[DFT (r2SCAN)] GaAl2Sb3 (Imm2): formation energy = -0.25 eV per atom